Task: estimate the PBEsol (partly with r2SCAN force constants) + T-matrix and Boltzmann transport result for a substitutional tin impurity at the arsenic site in zinc-blende AlAs (space group F-43m) (1×10²⁰ cm⁻³ of defects in the -1 charge state, neglecting phonon-carrier scattering) (remark: the same calculation in r2SCAN missed its lab check on dopants that give free carriers).
Answer: lattice thermal conductivity at 300 K (with only the defect's mass change) 50.4 W/(m K)

Q: What does HSE06 (partly with r2SCAN force constants) + T-matrix and Boltzmann transport give for interstitial Si in C (space group Fd-3m) (charge -1, 1 unpaired electron, no free-carrier scattering) (remark: the same calculation in r2SCAN missed its lab check on dopants that give free carriers; leaves out scattering by the defect's spin or reorientation; rough, as it's largely extrapolated to long waves; from a small supercell, whose images affect the defect strongly)?
A: The lattice thermal conductivity at 300 K (1e21 defects/cm³) is 203 W/(m K).